Computed values

ZnHg5Te6 in I222 was studied in HSE06 (remark: doubtful: it includes the strain energy of another functional's geometry), where its enthalpy of mixing ΔH_mix from the P6422 end members ZnTe and HgTe equals 3.628 meV atom⁻¹. Within mBEEF, ZnHg2Te3 in I2_12_12_1 (remark: doubtful: it includes the strain energy of another functional's geometry) is found to have an enthalpy of mixing ΔH_mix from the P6422 end members ZnTe and HgTe of 13.54 meV atom⁻¹.